## ordered In₀.₂Ga₀.₈As₀.₄P₀.₆ (#160), at the lattice parameters of InAl₄As₂P₃
r²SCAN results
lowest optical phonon frequency at Γ (imaginary shown as negative): 46.01 cm-1